Be₂Cd₂SeTe₃ (space group C2, No. 5)
functional: GGA-PBE
direction-averaged hole mass mh (harmonic mean): 0.245 m₀

Bi₂Ti₂O₇ (space group Fd3̄m, No. 227)
functional: r²SCAN
remark: doubtful
direction-averaged hole mass mh (harmonic mean): 3.503 m₀